[rev-vdW-DF2] I abstraction from CH3CH2I* forming C2H5* and I* on Ru(0001) functionalized with 2.5 acac per nm², 1.59 nm² cell, acac: acetylacetonate (remark: this method missed its lab check on clean surfaces' barriers; any barrier to entering the layer is left out): apparent activation barrier, referenced to the gas-phase reactant = -1.20 eV
[r2SCAN+rVV10//rev-vdW-DF2] chd* → cyclo[CH2CHCHCHCHCH]* + H* on Mo(110) with 1.8 CH2CHCHCH2 nm⁻² preadsorbed, 1.12 nm² cell, chd: 1,3-cyclohexadiene (remark: the same calculation in rev-vdW-DF2 missed its lab check on clean surfaces' barriers; the layer has a lower arrangement that the search missed; any barrier to entering the layer is left out): apparent activation barrier, referenced to the gas-phase reactant = -2.50 eV